First-principles data

a-InGaZnO$_{4}$ (cooling rate 270 K/ps), nearest metal to an H on metal at an O vacancy holding two H (charge 0) by DFT-r2SCAN (remark: such values missed their lab check; a learned potential made the glass; some sites include a lasting rearrangement of the glass) -> mean abs(C_Q) of ⁶⁷Zn for 5 sites with Zn as that atom 19.6 MHz, lower end of the range of ⁶⁷Zn C_Q magnitudes across 5 sites occupied by zinc 13.4 MHz, maximum magnitude of the ⁶⁷Zn quadrupolar coupling constant C_Q over 5 sites where that atom is Zn 23.1 MHz, ⁶⁷Zn NQCC (C_Q) magnitude scatter (1σ, N = 5 Zn sites) 3.9 MHz, average magnitude of C_Q(⁷¹Ga) over 8 such Ga sites 21.5 MHz, minimum magnitude of C_Q(⁷¹Ga) over 8 such Ga sites 5.7 MHz